{"formula": "Co3RuY2", "sg": "No. 166", "xc": "r2SCAN meta-GGA", "optical reflectivity R at 450 nm [%]": 57, "optical reflectivity R at 550 nm [%]": 58, "optical reflectivity R at 633 nm [%]": 56, "optical reflectivity R at 650 nm [%]": 58}
{"formula": "Mg6Si3Sr2", "sg": "No. 189", "xc": "r2SCAN meta-GGA", "Im ε_inter at ħω = 0.5 eV": 32, "Im ε_inter at ħω = 0.75 eV": 17, "Im ε_inter at ħω = 1 eV": 6.7, "Im ε_inter at ħω = 1.25 eV": 12, "Im ε_inter at ħω = 1.5 eV": 20, "Im ε_inter at ħω = 2 eV": 17}
{"formula": "B2PdRh3", "sg": "No. 12", "xc": "r2SCAN meta-GGA", "density of states at the Fermi energy [per eV per atom]": 0.60}
{"formula": "vacancy-ordered double perovskite cesium hexachlorotechnetate", "xc": "r2SCAN+rVV10", "electron effective mass for density of states calculations [m0]": 4.0, "N_C (300 K) [per cm³]": 2e+20, "spacing of the two lowest conduction bands in the spin channel of the CBM [eV]": 0.06, "effective mass of holes [m0]": 3.8, "density-of-states mass m_d* for holes [m0]": 4.5, "N_V (300 K) [per cm³]": 2.4e+20}
{"formula": "C18H28Cl4N4O10S2Zn", "sg": "P-1", "xc": "r2SCAN+rVV10 shifted to the HSE06 gap", "principal index of refraction at λ = 589 nm with vibration direction 47° from c": 1.55, "refractive index for 589 nm light polarised at an angle of 40° to the b-axis": 1.80, "refractive index at 589 nm in a direction 26° from the a axis": 1.85}
{"formula": "C10H13NO4", "sg": "P-1", "xc": "r2SCAN+rVV10", "2p-projected electron count per N site in the occupied bands": 3.5, "band center ε_2p − E_VBM of occupied N states [eV]": -5.60}
{"formula": "AgSi2Y", "sg": "No. 63", "xc": "r2SCAN meta-GGA", "E_f [eV/atom]": -0.49}
{"formula": "HgLiPS4", "sg": "No. 82", "xc": "r2SCAN meta-GGA", "m_n* parallel to the (001) plane [m0]": 0.54, "m_e*[001] [m0]": 0.65}
{"formula": "Sc4RuIn", "sg": "C2/c", "xc": "r2SCAN meta-GGA", "net magnetization [μB per atom]": 0.15}
{"formula": "Zr4V2Zn3C3", "sg": "C2/c", "xc": "r2SCAN meta-GGA", "2p-projected electron count per C site in the occupied bands": 3.3, "C 2p-band center vs. E_F (occupied states) [eV]": -3.62}
{"formula": "CsO6PuTa", "sg": "No. 74", "xc": "HSE06 hybrid DFT", "calculated bandgap energy [eV]": 2.45}
{"formula": "Ba5Y8Ni4O21", "sg": "I4/m", "xc": "r2SCAN+U", "depth of the other spin channel's band edge below the valence band maximum [eV]": 0.05, "fully spin-polarised energy range at the bottom of the conduction band [eV]": 0.26}
{"formula": "BrHORb2", "sg": "No. 11", "xc": "r2SCAN+rVV10", "CBM effective mass [m0]": 0.41}
{"formula": "Fr2LiNbS4", "sg": "P-1", "xc": "r2SCAN+rVV10", "mean atoms-in-molecules (AIM) basin volume for Fr [Å^3]": 42.8, "mean atoms-in-molecules (AIM) basin volume for Li [Å^3]": 3.8, "mean atoms-in-molecules (AIM) basin volume for Nb [Å^3]": 14.4, "mean atoms-in-molecules (AIM) basin volume for S [Å^3]": 37.0}
{"formula": "La2MgSn8", "sg": "No. 123", "xc": "r2SCAN meta-GGA", "optical reflectivity R at 450 nm [%]": 67, "optical reflectivity R at 550 nm [%]": 71, "optical reflectivity R at 633 nm [%]": 74, "optical reflectivity R at 650 nm [%]": 75}
{"formula": "C19H18OS", "sg": "No. 2", "xc": "r2SCAN+rVV10", "m_e* at 18° from [11−1] [m0]": 2.2, "m_e* at 7° from [111] [m0]": 6.1, "m_e* at 26° from [1−10] [m0]": 21}